First-principles data

PBEsol predicts that Sr2CrN3 (strontium chromium nitride) (P-1, triclinic) has a calculated band gap Eg of 0.64 eV.
LDA predicts that Pd3Bi2S2 (palladium bismuth sulfide) (R-3m, rhombohedral) has a calculated band gap Eg of 0.00 eV.